First-principles data

compound, symmetry, system, method, remark, result
LiGaC, No. 194, -, MACE-MPA-0 (machine-learned potential), without LO-TO splitting, highest phonon wavenumber at q = 0 (without LO–TO splitting) 601 1/cm
NbTiO4, No. 123, -, MACE-MPA-0 (machine-learned potential), -, formation energy from the elements -2.70 eV/atom
ordered Sn0.3125Ge0.4375Si0.25, No. 156, -, PET-OMAD-S (machine-learned potential), -, elastic constant C44 24.47 GPa
GaTe, -, nanosheet, PBE, -, cell parameter a 4.175 Å; unit-cell parameter b 23.84 Å; mean NN distance 2.580 Å; out-of-plane distance between the outermost atoms 5.452 Å
Zr5SiN8, No. 216, -, PBE, doubtful, elastic constant C11 335.0 GPa; elastic constant C12 146.8 GPa; Poisson's ratio νH in the Hill approximation 0.332; longitudinal wave velocity of the polycrystalline aggregate 7.564 km s⁻¹
In2GaAl3As6, No. 8, -, LDA, doubtful: it includes the strain energy of another functional's geometry, formation energy from the elements -0.33 eV/atom
NbMoSe3Te, No. 156, "biaxial ε∥ = -1%, (0001) plane", rev-vdW-DF2, -, "average DOS within approximately ±0.2 eV of the Fermi level 0.724 states/eV per atom; energy relative to the unstrained structure 2.940 meV per atom; average in-plane normal stress (+ tensile, − compressive) -1.707 GPa"
Pb2HfZrO6, No. 225, -, LDA, doubtful, reciprocal of the direction-averaged inverse hole effective mass 1.575 mₑ
ordered Si0.375Ge0.625, No. 8, "biaxial ε∥ = +1.5%, (001) plane", PET-OMat-S (machine-learned potential), -, volume per atom 22.9 Å³ per atom
Na7LiB4O10, No. 1, -, PBE+D3(BJ), -, me* 0.54 mₑ
CdZnSeTe, No. 156, -, WC, -, volume per atom 28.6 Å³ per atom
In3PAs2, No. 119, -, MACE-MPA-0 (machine-learned potential), -, lowest optical phonon frequency at Γ (imaginary shown as negative) 56.18 1/cm
In2Ga3AlP6, No. 8, "ε_[010] = +3%, uniaxial", PBEsol, -, energy relative to the unstrained structure 6.610 meV per atom; axial stress under uniaxial loading (tensile positive) 3.209 GPa
Sn3SiC4, P-43m, +1.6% biaxial strain in the (001) plane, GW (G0W0 from PBE), -, computed Eg^dir 2.124 eV
CoNi2Cu4, No. 44, "ε_[010] = +0.75%, uniaxial", PBE, -, average DOS within approximately ±0.2 eV of the Fermi level 1.041 states/eV per atom; spin polarization near EF -58.94 %; maximum site-projected spin moment 1.626 μB; energy relative to the unstrained structure 0.214 meV per atom; axial stress under uniaxial loading (tensile positive) 0.820 GPa
Sn5S9Se, -, "sheet, +3% biaxial strain in its plane", r2SCAN, -, computed band gap 1.59 eV